Q: What does r2SCAN+U+rVV10 give for Ni(OH)₂ (nickel hydroxide) (space group P3̄m1)?
A: The in-plane electron effective mass m*ab is 0.40 mₑ and the electron effective mass along [001] is 0.47 mₑ.

Q: What does r2SCAN+rVV10 give for UBa₂K₃S₆ (space group C2/m)?
A: The electron effective mass along [010] is 6.1 mₑ and the electron effective mass along the a axis is 9.7 mₑ.

Task: estimate the r²SCAN result for Na4P4O8N4H4·2H2O (space group C2/c).
Answer: me* at 19° from c 0.54 mₑ and me* perpendicular to that axis 0.53 mₑ

Task: estimate the r²SCAN result for TaCuSr₂O₆ (space group C2/m).
Answer: electron effective mass along [001] 0.40 mₑ and electron effective mass along [010] 0.54 mₑ

Task: estimate the r2SCAN+rVV10 result for ScCaRbCl₆ (space group P3̄1c).
Answer: in-plane electron effective mass m*ab 40 mₑ

Q: What does r2SCAN+rVV10 give for AgYCaTe₂Se (space group Cmcm)?
A: The electron effective mass along the a axis is 0.38 mₑ, the electron effective mass along [010] is 0.93 mₑ and the electron effective mass along [001] is 1.2 mₑ.

Task: estimate the r2SCAN+rVV10 result for AuC₃NH₅Cl (space group P2₁/m).
Answer: electron effective mass along [010] 1.2 mₑ and electron effective mass at 2° from the a axis 5.6 mₑ

Q: What does r²SCAN give for Ca2Mg(BO3)2 (space group R-3m)?
A: The in-plane electron effective mass m*ab is 0.79 mₑ and the electron effective mass along [001] is 0.44 mₑ.

Task: estimate the r²SCAN result for Sr₄N₂HI (space group R3̄m).
Answer: in-plane electron effective mass m*ab 0.74 mₑ and electron effective mass along [001] 1.1 mₑ

Task: estimate the r²SCAN result for CuCrHfS4 (space group Imma).
Answer: electron effective mass along the a axis 0.25 mₑ, electron effective mass along [010] 0.35 mₑ and electron effective mass along [001] 0.73 mₑ

Task: estimate the r2SCAN+rVV10 result for NaHAt (space group P1̄).
Answer: electron mass 16° off the ab-plane normal 0.40 mₑ, electron effective mass at 9° from the a axis 0.59 mₑ and conduction-band effective mass 20° off the ac-plane normal 0.81 mₑ

Q: What does r2SCAN+rVV10 give for CsLi2AcSb2 (space group P-3m1)?
A: The in-plane electron effective mass m*ab is 0.39 mₑ and the electron effective mass along [001] is 1.1 mₑ.